Calculated properties

| Compound | Case | Theory | Remark | Result |
|---|---|---|---|---|
| complex of one oxygen vacancy and 2 hydrogen atoms near the interface of orthorhombic-phase Hf0.5Zr0.5O2(100) on amorphous Al2O3 | 0.0 Å from interface 1 on the amorphous Al2O3 side | TASK | one site in one model; the same calculation in HSE06 missed its lab check | defect charge transition energy (+2/0) above the valence band edge of orthorhombic Hf0.5Zr0.5O2 3.30 eV; defect charge transition energy (0/-2) above the valence band edge of orthorhombic Hf0.5Zr0.5O2 4.84 eV |
| complex of one oxygen vacancy and 2 hydrogen atoms near the interface of orthorhombic-phase Hf0.5Zr0.5O2(100) on amorphous SiO2 | 5.7 Å from interface 1 on the amorphous SiO2 side | DFT-r2SCAN | one site in one model; includes a wider rearrangement of the stack; the same calculation in HSE06 missed its lab check | defect charge transition energy (+2/0) above the valence band edge of orthorhombic Hf0.5Zr0.5O2 2.54 eV |